DFT results

| formula | space group | system | method | remark | result |
|---|---|---|---|---|---|
| hydroxylated α-Al2O3(1-102), with 4.1 terminal OH and 4.1 bridging OH per nm², after adsorbing 3.3 HF per nm² | - | removal of one surface atom as AlF3(g), surface area of 1.22 nm² per cell | r2SCAN+rVV10 | not checked against measurements; an upper bound; the starting surface has a lower form | removal energy (at the easiest site found, with any ligands taken from the surface) 6.72 eV |
| NH$_{2}$NH on Ru(0001) with 1.3 dmpd nm⁻² preadsorbed | - | 1.59 nm² cell, dmpd: 2,4-dimethylpentadienyl | rev-vdW-DF2 | - | shortest bond from adsorbate N to surface Ru 2.11 Å; N-H bond length within the adsorbate 1.03 Å; N-N bond length within the adsorbate 1.45 Å |
| hydroxylated wurtzite ZnO(0001), OH_br density = 5.6 nm⁻² (br = bridging) | - | reaction O-InMe(dmp)* + H2O → O-In(OH)(dmp)* + CH4 (co-reactant's ligand exchange; following O-H* + InMe2(dmp) → O-InMe(dmp)* + CH4; the grafted In is bonded to one O and one OH of the surface; dmp = 3-dimethylaminopropyl), A = 1.08 nm² per surface cell | transition-state theory on rev-vdW-DF2//r2SCAN+rVV10 | r2SCAN+rVV10 missed its lab check on barriers; a higher saddle may lie on the way; other bonds change too; the polar slab has an unscreened field; the reference surface relaxed to a lower form | log10 of the rate of crossing the barrier in s⁻¹ (from the gas at 1 Torr, per free site, 200 °C) -3.0; log10 of the rate of crossing the barrier in s⁻¹ (from the gas at 1 Torr, per free site, 300 °C) -2.1; log10 of the rate of crossing the barrier in s⁻¹ (from the gas at 1 Torr, per free site, 400 °C) -1.5; log10 of the rate constant of crossing the barrier in s⁻¹ (from the adsorbed state, 100 °C) -4.7; log10 of the rate constant of crossing the barrier in s⁻¹ (from the adsorbed state, 200 °C) -0.8; log10 of the rate constant of crossing the barrier in s⁻¹ (from the adsorbed state, 300 °C) 1.8 |
| amorphous HfO2 with 6.7 OH per nm² | - | Al atom (in CH4AlO; bonded to O and C, and to 2 O of the surface) of the adsorbed product of the step O-AlMe2* + H2O → O-AlMe(OH)* + CH4 (earlier: AlMe3 monomer binds at O-H and loses Me as CH4), coverage 0.84 per nm² | PBEsol ΔSCF on r2SCAN+rVV10 geometries | its lab check passed, but had no case like this; one small patch, and a learned potential made the glass; its calibration, in a metal, may not carry over; the product may have lower forms | core-level Al 2p3/2 binding energy (from the vacuum level of the adsorbate-free surface, calibrated to one measured line) 78.14 eV |
| amorphous In-Ga oxide (In:Ga = 3:1) | - | O atom (bonded to 2 In and 1 Ga; 3.00 Å from the defect) at interstitial H (charge -1; as H on metal; nearest metals In at 1.7 Å, In at 2.1 Å, In at 2.9 Å, Ga at 3.0 Å and In at 3.6 Å) | DFT (r2SCAN) | such values missed their lab check; a learned potential made the glass; usually not the lowest form at this charge; includes a lasting rearrangement of the glass | quadrupole coupling C_Q of ¹⁷O 4.89 MHz; field-gradient asymmetry η 0.59 |
| amorphous Al2O3 on β-Ga2O3(-201) | - | O atom (bonded to 3 Al at 1.75 to 1.99 Å; 2.7 Å from the defect's centre; 1.3 Å into the amorphous Al2O3 from the interface) at an O vacancy with added H (charge +1; 0.9 Å into the amorphous Al2O3 from the interface) in a stack | PBEsol ΔSCF on HSE06 geometries | atoms' shifts narrowly missed their lab check; one small model of the interface; the glass has partly ordered | core-level O 1s binding-energy shift (relative to the same atom without the defect) 0.50 eV; initial-state part of the O 1s shift (relative to the same atom without the defect) 0.51 eV; final-state (screening) part of the O 1s shift (relative to the same atom without the defect) -0.01 eV |
| wurtzite aluminum nitride | - | (Mg$_{\mathrm{Al}}$ + V$_{\mathrm{Al}}$) complex, total magnetic moment 2 μB for q = +2 and 1 μB for q = +1, metastable configuration at q = +1 | DFT (r2SCAN) | the same atoms are lower as another defect; one charge is never the lowest (negative U); such values missed their lab check | relaxation energy (charge +2, from the geometry of charge +1) 0.63 eV; Huang Rhys factor (charge +2, from the geometry of charge +1) 9.3; effective phonon energy (charge +2, along the +2/+1 configuration coordinate) 57 meV; relaxation energy (charge +1, from the geometry of charge +2) 0.65 eV; Huang Rhys factor (charge +1, from the geometry of charge +2) 9.6; effective phonon energy (charge +1, along the +2/+1 configuration coordinate) 57 meV |
| Be on Pd's site in amorphous Pd80Si20 | - | mean over sites | RPBE on r2SCAN geometries | not checked against measurements; a learned potential made the glass | substitution energy (against bulk Be and bulk Pd) 0.01 eV |
| the aqueous cleavage of the Si-Ge bond of SiH2(GeH3)-GeH3 (a cluster model of SiGe) by F⁻ | - | 2 further explicit waters, etchant at 1 mol/L, associative path | r2SCAN-D4/SMD//B3LYP-D4 | this method missed its lab check; no saddle was found, so a constrained structure stands in for it; in ωB97M-V/SMD it lies below a neighboring minimum, so is no barrier from that side | Gibbs energy of the second transition state relative to the separated reactants (Si-Ge breaks, 25 °C) 56.6 kJ/mol |
| amorphous In-Zn-O with In:Zn = 2:1 | - | O atom (bonded to 3 In; 2.12 Å from the defect) at interstitial H (charge +1; as a hydroxyl; nearest metals Zn at 2.4 Å, In at 2.6 Å, In at 2.8 Å, In at 2.8 Å and In at 3.4 Å) | DFT (r2SCAN) | not checked against measurements; a learned potential made the glass; includes a lasting rearrangement of the glass; without the cell's charged background, about 0.2 eV higher per unit of positive charge; with the core hole its sign may differ | initial-state O 1s binding-energy shift (relative to its element's mean in the defect-free film) 0.10 eV; initial-state O 1s binding-energy shift (relative to the same atom without the defect) 0.15 eV |
| ordered Hf$_{0.5}$Zr$_{0.5}$O$_{2}$ | Pc | (Si$_{\mathrm{Hf}}$ + Ta$_{\mathrm{Hf}}$) complex, orthorhombic (polar), alternately stacked (001) planes of Hf and Zr, defect charge +1, C1 point symmetry | RPBE at r2SCAN's lattice | - | mean distance from Si to 4 O neighbours (for the defect's Si) 1.701 Å |
| regular Ge-O bond adjacent to the GeO$_{2}$/Ge(001) interface | - | 1.4 Å into the amorphous GeO2 from interface 1, total charge 0, reaction: Ge-O + H2 → Ge-H + H-O | DFT (r2SCAN) | one path at one site in one model; may include a change elsewhere in the stack; only H's modes are counted; not checked against measurements | zero-point correction to the forward barrier (with hydrogen) 0.013 eV; zero-point correction to the forward barrier (with deuterium) 0.009 eV; zero-point correction to the reverse barrier (with hydrogen) -0.159 eV; zero-point correction to the reverse barrier (with deuterium) -0.113 eV; zero-point correction to the reaction energy (with hydrogen) 0.172 eV; zero-point correction to the reaction energy (with deuterium) 0.122 eV |
| adsorbed Ta monomer on compressively strained Rh(111) (3%, biaxial) | - | - | RPBE | not checked against measurements | hopping diffusion barrier in the easiest direction 0.319 eV |
| fluorine interstitial close to the amorphous Al$_{2}$O$_{3}$/amorphous InGaZnO$_{4}$ interface | - | 6.3 Å into the amorphous InGaZnO4 from interface 2, bonded to 2 In at charge +1, bonded to 2 In + 1 Zn at charge -1, Fermi level at the VBM of amorphous InGaZnO4, against F2 molecules | HISS | one site in one model; includes a wider rearrangement of the stack; the defect moves or rebonds away from this site; not converged with the cell's size; its depth differs with its charge; not checked against measurements | formation energy (charge -1) 0.22 eV |
| cubic boron nitride | F$\bar{4}$3m | (S$_{\mathrm{N}}$ + V$_{\mathrm{B}}$) complex, charge +1, spin 1/2, about Cs symmetry, nucleus: B with 4 N at 1.54 to 1.56 Å, 1.54 Å from the atom with the most spin, mean of 2 alike | r2SCAN on HSE06 geometries | may be spin-contaminated; in a test radical the isotropic part was over 25% off the all-electron value | isotropic ¹¹B hyperfine coupling a -20.3 MHz; axial ¹¹B hyperfine coupling b (A∥ = a + 2b) 2.58 MHz |
| beta-silicon carbide | - | Be$_{\mathrm{Si}}$, 3C polytype, charge 0, spin 1, about C2v symmetry, nucleus: C with 3 Si at 1.87 Å and 1 Be at 2.11 Å, with the most spin, mean of 2 alike | hybrid DFT (HSE06) | - | principal ¹³C hyperfine value (smallest in size) 6.15 MHz; principal ¹³C hyperfine value (middle in size) 8.60 MHz; principal ¹³C hyperfine value (largest in size) 73.4 MHz; core-polarization part of the isotropic ¹³C hyperfine coupling -26.2 MHz |